According to r2SCAN+rVV10, a wurtzite-phase Al0.67Sc0.33N(0001) layer between two molybdenum (110) contacts held at the same potential (8 cation planes thick, ordered alloy with zigzag chains of the rarer cation, bcc Mo strained to fit the film, single domain, with Ti in place of the metal of the electrode's first plane at its top interface, polarized away from the top interface, at the interface that the polarization points toward) (remark: not checked against measurements) has an areal density of contacts from the film's Sc to the electrode's Mo of 18.1 per nm², a shortest length of contacts from the film's Sc to the electrode's Mo of 2.78 Å and a mean length of contacts from the film's Sc to the electrode's Mo of 3.48 Å.
At the r2SCAN+rVV10 level, a shorted capacitor of wurtzite Al0.67Sc0.33N (0001) on Mo(110) and under Ru(0001) (8 cation planes thick, ordered alloy with zigzag chains of the rarer cation, bcc Mo and hcp Ru strained to fit the film, abrupt single-domain model, polarized away from the top interface, at the interface that the polarization points toward) (remark: not checked against measurements) shows an areal density of contacts from the film's Sc to the electrode's Mo of 18.1 per nm², a shortest length of contacts from the film's Sc to the electrode's Mo of 2.79 Å and a mean length of contacts from the film's Sc to the electrode's Mo of 3.50 Å.